Simulation summary

Within RPBE//r2SCAN+rVV10, the reaction Ru(dmpd)2 → C14H21Ru* + H* (by C-H scission; Ru(dmpd)2 = bis(2,4-dimethylpentadienyl)ruthenium) on Ru (0001), bare (in-plane cell area 1.01 nm²) (remark: r2SCAN+rVV10 missed its lab check on barriers; crowded by its periodic images) is found to have a transition-state energy (relative to the separated reactants) of 0.56 eV.

Within rev-vdW-DF2//r2SCAN+rVV10, the reaction O-H* + MoCl5 → O-MoCl4* + HCl at a full inhibitor layer of methanesulfonic acid (bound by MeSO3H + OH* → CH3SO3* + H2O; 3.6 per nm²) on amorphous Al2O3 with 7.2 OH per nm² (1.11 nm² cell) (remark: not checked against measurements; a surface atom is drawn up, over an unknown barrier; an unconfirmed saddle; one patch of a glass that a learned potential made; other bonds change too; the slab has a lower form) is found to have a transition-state energy (relative to the separated reactants) of 0.93 eV, an activation barrier (from the adsorbed state) of 1.79 eV and a shift of the transition-state energy by the inhibitor (inhibited less uninhibited surface, each at its best site) of 1.94 eV.

The reaction [C4H4N]* + HfCp(NMe2)3 → NMe2* + [C4H4N]Hf(C5H5)(NMe2)2 (HfCp(NMe2)3 = (cyclopentadienyl)tris(dimethylamido)hafnium) at a full inhibitor layer of pyrrole (bound by pyrrole + OH* → C4H4N* + H2O; 3.3 per nm²) on amorphous HfO2 with 6.7×10¹⁴ OH/cm² (in-plane cell area 1.19 nm²) was studied in ωB97M-V//r2SCAN+rVV10 (remark: not checked against measurements; an unconfirmed saddle; one patch of a glass that a learned potential made), where its transition-state energy (relative to the separated reactants) equals 0.01 eV and its activation barrier (from the adsorbed state) equals 1.19 eV.

Within rev-vdW-DF2//r2SCAN+rVV10, the reaction [C4H9O3P]H* + RuCp2 → [C4H9O3P]Ru(C5H5)* + CpH (RuCp2 = bis(cyclopentadienyl)ruthenium) at a full inhibitor layer of butylphosphonic acid (bound by BuPO3H2 → PC4H10O3* + ½ H2; 5.6 per nm²) on bare TiN(100) (1.78 nm² cell) (remark: not checked against measurements; from a constrained structure, not a true saddle) is found to have a transition-state energy (relative to the separated reactants) of 8.86 eV.